monoclinic HfO2(001) after amination, with 3.8 bridging NH2 and 3.8 bridging OH per nm², etch step *Hf + *OH + HI(g) → *Hf-I + H2O(g) (HI turning OH into H2O), 1.06 nm² cell by transition-state theory on rev-vdW-DF2//r2SCAN+rVV10 (remark: not checked against measurements; the products lie above the transition state; the surface is metastable, as it has a lower form) => log10 of the rate in s⁻¹ at which a free site reacts over the barrier with the gas at 1 Torr, 250 °C 3.7, log10 of the rate in s⁻¹ at which a free site reacts over the barrier with the gas at 1 Torr, 600 °C 3.2, log10(k/s⁻¹) from the adsorbed state at 25 °C 11.2, log10(k/s⁻¹) from the adsorbed state at 250 °C 11.5
amorphous mixed oxide of indium, gallium and zinc in the atomic proportions 1:4:1, Zn atom (bonded to 4 O; 3.45 Å from the defect) at interstitial H (charge +1; as a hydroxyl; nearest metals In at 2.4 Å, Ga at 2.5 Å, Ga at 2.6 Å, Ga at 2.8 Å and Ga at 3.0 Å) by HSE06 on r2SCAN geometries (remark: such values missed their lab check; a learned potential made the glass) => nuclear quadrupole coupling constant C_Q of ⁶⁷Zn 12.3 MHz
Pca2_1 ZrO2 (111) slab in vacuum (5 cation layers), polar axis c, with 1 × (O replaced by 2 Cl) on each face per 46 Å² cell by r2SCAN+rVV10 (remark: not checked against measurements; it may have no barrier to the lower form; only metastable) => vacuum level (VL) offset of the +P face with respect to the −P face -1.60 eV, ionisation energy change ΔIE from the bare film (bulk band-edge reference, two-face average) 0.64 eV
gadolinium substituted on the hafnium site at the 180° domain wall on (010) in ferroelectric Pca2_1 Hf0.5Zr0.5O2, with the tetragonal pattern kept and the polar layers in register, cations ordered in planes that alternate along c, charge -1, defect at (0, 0, 0) of the non-polar parent's cell, one defect per 53 Å² of wall, wall moving with oxygen staying in its cation tetrahedron by r2SCAN on r2SCAN+rVV10 geometries (remark: not checked against measurements) => domain-wall motion barrier without the defect, for the same wall area 0.158 eV
amorphous mixed oxide of indium, gallium and zinc in the atomic proportions 1:3:6, O atom (bonded to 1 Ga and 2 Zn; 3.27 Å from the defect) at an O vacancy holding two H (charge 0; as two H on metals; the missing O was bonded to 1 Ga and 3 Zn; nearest metals Ga at 1.9 Å, Zn at 2.0 Å, Zn at 2.0 Å, Zn at 2.3 Å and Ga at 3.4 Å) by r2SCAN (remark: not checked against measurements; a learned potential made the glass; with the core hole its sign may differ) => initial-state O 1s core-level shift (CLS) from the mean O binding energy in the defect-free film -0.15 eV, initial-state contribution to the O 1s binding energy shift, referenced to the same atom with no defect present 0.12 eV
CN(a) → C(a) + N(a) over the Ni/Si-terminated NiSi(111) facet by harmonic transition-state theory on optB88-vdW//rev-vdW-DF2 (remark: the same calculation in rev-vdW-DF2 missed its lab check on barriers) => log10 of the forward rate constant in s⁻¹ at 200 °C -2.9, log10 of the forward rate constant in s⁻¹ at 300 °C -0.5, log10 of the forward rate constant in s⁻¹ at 400 °C 1.3
gas-phase ligand exchange Cu(iPr-amd) + SiH3N(CH3)2 → Cu(N(CH3)2) + SiH3N(C(CH3)(NCH(CH3)2))(CH(CH3)2), iPr-amd: N,N'-diisopropylacetamidinate by transition-state theory with Eckart tunneling on PBE0-D3(BJ)//ωB97X-D3(BJ) (remark: not checked against measurements; in ωB97M-V at 300 °C it's limited by the products' separation, so only an upper bound; overstated, as the saddle lies below the reactants) => log10 of the bimolecular rate constant in cm³/(molecule·s) at 100 °C (high-pressure limit) -21.0, log10 of the bimolecular rate constant in cm³/(molecule·s) at 200 °C (high-pressure limit) -18.6, log10 of the bimolecular rate constant in cm³/(molecule·s) at 300 °C (high-pressure limit) -17.0, log10 of the bimolecular rate constant in cm³/(molecule·s) at 400 °C (high-pressure limit) -15.9
InGaZnO4 in the amorphous state, O atom (bonded to 2 In and 2 Ga; 2.96 Å from the defect) at an O vacancy (charge 0; the missing O was bonded to 1 In, 1 Ga and 1 Zn; nearest metals Ga at 1.8 Å, In at 2.1 Å, Zn at 2.4 Å, Ga at 2.8 Å and Ga at 3.2 Å) by r2SCAN (remark: not checked against measurements; a learned potential made the glass; it may ionize in a larger cell; with the core hole its sign may differ) => initial-state O 1s core-level shift (CLS) from the mean O binding energy in the defect-free film 0.51 eV, initial-state contribution to the O 1s binding energy shift, referenced to the same atom with no defect present -0.11 eV
GeH4 + AlCl3 → GeH3Cl + AlHCl2 (gas-phase ligand exchange) by transition-state theory with Eckart tunneling on CCSD(T)//ωB97X-D3(BJ) (remark: not checked against measurements; its basis overbinds saddles with such heavy atoms, so the barrier is probably too low) => log10 of the bimolecular rate constant in cm³/(molecule·s) at 100 °C (high-pressure limit) -25.3, log10 of the bimolecular rate constant in cm³/(molecule·s) at 200 °C (high-pressure limit) -22.6, log10 of the bimolecular rate constant in cm³/(molecule·s) at 300 °C (high-pressure limit) -20.8, log10 of the bimolecular rate constant in cm³/(molecule·s) at 400 °C (high-pressure limit) -19.5
the reaction cyclo[CH(SiI3)CHCHCHCH]* → (Cp)* + SiI3* on Si-terminated CoSi2(111) by optB88-vdW//rev-vdW-DF2 (remark: the same calculation in rev-vdW-DF2 missed its lab check) => activation energy from the adsorbed reactant 1.05 eV, Ea,app (from the gas-phase reactant) -0.17 eV
monoclinic (P21/c) ZrO2 with Ca on 3.12% of the cation sites and Ta on 6.25% of the cation sites, stress-free, one quasi-random Zr29Ta2CaO64 cell by HSE06 on r2SCAN+rVV10 geometries (remark: not checked against measurements) => computed band gap (counting any defect levels) 5.12 eV
CuAl2 in I4/mcm, tetragonal, interstitial C paired with interstitial O, θ phase structure, 96-site supercell, 4.61 Å apart, sharing no host neighbours, C beside 4 Al, O beside 4 Al by RPBE on rescaled r2SCAN geometries (remark: not checked against measurements) => binding energy Eb (positive values indicate an attractive interaction) -0.057 eV
Si, C_Si–Ni_i pair, charge 0, Cs symmetry by r2SCAN (remark: further local modes may be missing) => average distance between the defect C and its 4 neighbouring Si atoms in a supercell of 64 lattice sites sampled at a single k-point 2.015 Å, net integrated spin magnetization 0 μB
gaseous SiF4(NH3), name: amminetetrafluorosilicon by ωB97X-D3(BJ) => ZPE 1.422 eV
Ti-site-substituted BaTiO3 in the perovskite structure (4 Hf per 8 f.u.), one quasi-random cell, stress-free, space group Cc, pseudocubic axes a ≤ b ≤ c by PBEsol (remark: not checked against measurements) => a 4.079 Å, b lattice parameter 4.082 Å, c-axis lattice constant 4.082 Å, formula-unit volume 67.94 Å³, average bond angle at the anions bridging octahedra 175.6 deg, greatest deviation of any interaxial angle from 90° 0.1 deg
aqueous cleavage of the Si-Si bond of Si(SiH3)(CH3)(OH)-SiH3 (a cluster model of silicon with carbon) by HF, 3 further explicit waters, etchant at 1 mol/L, associative path by ωB97M-V/SMD//B3LYP-D4 (remark: this method missed its lab check) => gas-phase electronic energy component of the Gibbs free energy of activation at 25 °C 87.5 kJ/mol, solvation part of ΔG_act (continuum model, T = 25 °C) -57.3 kJ/mol, ΔZPVE term in ΔG‡ (25 °C) 4.9 kJ/mol, thermal correction to ΔH‡ at 25 °C (ZPE not included) 1.0 kJ/mol, entropy correction (-TΔS) to the Gibbs activation energy at 25 °C 47.5 kJ/mol
cyclo[CCHCHCHCH]* + O* → cyclo[CCCHCHCH]* + OH* on Ru(10-11) by r2SCAN+rVV10//rev-vdW-DF2 (remark: not checked against measurements) => reaction energy with each species adsorbed separately 0.46 eV
dissociation step *CH2C → *CH2 + *C on the (111) facet of Mo by harmonic transition-state theory on optB88-vdW//rev-vdW-DF2 (remark: the same calculation in rev-vdW-DF2 missed its lab check on barriers) => log10 of the forward rate constant in s⁻¹ at 200 °C 3.9, log10 of the forward rate constant in s⁻¹ at 300 °C 5.5, log10 of the forward rate constant in s⁻¹ at 400 °C 6.6, log10 of the reverse rate coefficient in s⁻¹ per surface site at 300 °C, for unit coverages of the reacting species 7.0
α-quartz SiO2 in P3_221, trigonal, N_O–H_i pair, charge +1, spin 1/2, about C1 symmetry, nucleus: O with 2 Si at 1.61 to 1.62 Å, 3.26 Å from the atom with the most spin by DD-PBE0 on HSE06 geometries => ¹⁷O A_iso -2.21 MHz, electron–nuclear dipolar coupling constant T for ¹⁷O (A∥ = A_iso + 2T) -0.94 MHz, CQ(¹⁷O) -5.33 MHz, site spin magnetisation (Voronoi-cell integration) 0.004 electrons
the aqueous cleavage of the Ge-Si bond of Ge(GeH3)2(OH)-SiH3 (a cluster model of SiGe) by HF2⁻, 3 further explicit waters, etchant at 1 mol/L, direct path with no adduct by PBE0-D3(BJ)/SMD//B3LYP-D4 (remark: this method missed its lab check) => G(reactant complex) − G(separated reactants) at 25 °C 19.9 kJ/mol, Gibbs energy at 25 °C of transition state 1 (Ge–F formation with Ge–Si scission) with respect to the infinitely separated reactants 145.0 kJ/mol, free energy at 25 °C of the bond-cleaved intermediate with a new group on the centre, relative to the isolated reactants 139.3 kJ/mol, Gibbs free energy change from the isolated reactants to the second transition state (hydrogen transfer) at 25 °C 141.2 kJ/mol, ΔG of the product complex vs. separated reactants (25 °C) 20.5 kJ/mol
a-Al2O3 slab with 7.2 surface OH per nm², reaction nPrCOOH → C4H7O2* + H* (nPrCOOH = butanoic acid), 1.11 nm² cell by r2SCAN+rVV10 (remark: one patch of a glass that a learned potential made; other bonds change too; the slab has a lower form) => length of the new H-O bond in the product 1.04 Å
cadmium–hafnium neutral-atom pair in isolation, lowest electronic state found, spin-unrestricted by scalar-relativistic r2SCAN => expectation value of the S² operator with the atoms 0.4 Å apart 6.01, expectation value of the S² operator with the atoms 0.45 Å apart 6.01, expectation value of the S² operator with the atoms 0.5 Å apart 6.01, expectation value of the S² operator with the atoms 0.6 Å apart 12, expectation value of the S² operator with the atoms 0.7 Å apart 6.02, expectation value of the S² operator with the atoms 0.8 Å apart 6.02
loss of one B atom from adsorbed BBB to the surface, forming B2* and B*, on Al-terminated Al3Ta(110) by rev-vdW-DF2 (remark: not checked against measurements) => reaction energy with each species adsorbed separately 0.98 eV
F-for-O substitutional defect in an m-HfO2(010) MIM capacitor (W(110) electrodes, excess O of 5.6 × 10¹⁴ atoms/cm²), 9.9 Å from the electrode's outer plane at interface 1, in the monoclinic HfO2, at a site bonded to 3 Hf, 9.4×10¹³ per cm² by r2SCAN (remark: one site in one model; not checked against measurements) => defect formation energy, EF set by the metal electrode, μ from the total energies of the F2 and O2 molecules 0.44 eV
H2O adsorbed on TiN(111) with a full monolayer of O at the next N lattice sites and 1/3 ML H bonded to the O, coverage 1.08 per nm², intact by RPA@PBEsol//r2SCAN+rVV10 (remark: not checked against measurements; an idealized termination) => electronic adsorption energy ΔE_ads, exothermic negative -0.51 eV
amorphous WO3 with 4.1 OH per nm² (a model of tungsten's native oxide), reaction O-H* + Ru(EtCp)2 → O-Ru(EtCp)* + EtCpH (Ru(EtCp)2 = bis(ethylcyclopentadienyl)ruthenium) at a full inhibitor layer of (dimethylamino)trimethylsilane (bound by SiMe3(NMe2) + H* → SiC3H9* + C2H7N; 2.7 per nm²), 1.46 nm² cell, gas at 10 Pa by transition-state theory on r2SCAN+rVV10 (remark: not checked against measurements; a higher saddle may lie on the way; an unconfirmed saddle; one patch of a glass that a learned potential made; with estimated vibrations) => Arrhenius activation energy of the reaction from the adsorbed state at 250 °C 3.42 eV, log10 of the first-order pre-exponential factor for reaction of the adsorbed species in s⁻¹ at 250 °C 13.2, log10 of the rate constant from the adsorbed state in s⁻¹ at 250 °C -19.8, common logarithm of the rate coefficient for the reverse process (per second) at 250 °C 10.9, log10 of the probability of reaction per gas-surface collision at 250 °C -32.7
reaction Ti(N(CH3)2)2Cl* + Al(CH3)3Cl* → Ti(N(CH3)2)2(CH3)Cl* + Al(CH3)2Cl* on Al-terminated γ-TiAl(110) by harmonic transition-state theory on optB88-vdW//rev-vdW-DF2 (remark: the same calculation in rev-vdW-DF2 missed its lab check on barriers; only an estimate, as no saddle converged) => log10 of the reverse rate coefficient in s⁻¹ per surface site at 300 °C, for unit coverages of the reacting species -1.4
gaseous Zr(NH2)⁺, triplet, cation of: amidozirconium by ωB97X-D3(BJ) => net Hirshfeld charge on the Zr atom 1.00 e, Hirshfeld partial charge on the amido ligand 0.00 e, Hirshfeld Nα − Nβ for the Zr atom 1.98, amido ligand spin population (Hirshfeld) 0.02
Si–Cl bond cleavage in Si(OH)3-Cl by OH⁻ in aqueous solution, 3 further explicit waters, etchant at 1 mol/L, direct path with no adduct by DLPNO-CCSD(T)/CBS//B3LYP-D4 plus ωB97M-V/SMD solvation (remark: this method missed its lab check) => G(reactant complex) − G(separated reactants) at 25 °C -30.1 kJ/mol, Gibbs energy at 25 °C of the activated complex (formation of Si–O, rupture of Si–Cl, 2 hydrogen transfers) taking the separated reactants as zero 10.8 kJ/mol, ΔG of the product complex vs. separated reactants (25 °C) -120.8 kJ/mol
gaseous InF2(NCMe), name: (acetonitrile)difluoroindium by ωB97M-V//ωB97X-D3(BJ) (remark: not checked against measurements) => ionization energy (adiabatic) 7.11 eV
aqueous-phase scission of the silicon–oxygen bond in Si(OSiH3)2F-OSiH3 (a molecular model for SiO2) by the OH⁻ ion, 3 further explicit waters, etchant at 1 mol/L, associative path by LC-ωPBE-D3(BJ)/SMD//B3LYP-D4 (remark: this method missed its lab check; no saddle was found, so a constrained structure stands in for it) => ΔG_TS1 relative to the sum of the isolated reactants (Si–O bond making, T = 25 °C) 46.0 kJ/mol
Pca2_1 HfO2 (001) slab in vacuum (6 cation layers), polar axis c, 1×2 cell, with 2 × (OH⁻ added on the positive face and H⁺ added on the negative face), doped with 1 Zr for Hf per 52 Å² cell, dopants in the middle layers by r2SCAN+rVV10 (remark: not checked against measurements; sensitive to the arrangement of H; the k-mesh can miss a band edge) => ionization energy (IE) of the surface toward which the polarization points 6.92 eV, VBM depth below the vacuum level of the negative polar face 5.83 eV, electron affinity of the positive polar surface 2.73 eV, electron affinity of the negative polar surface 1.64 eV, computed band gap (counting any surface states) 4.19 eV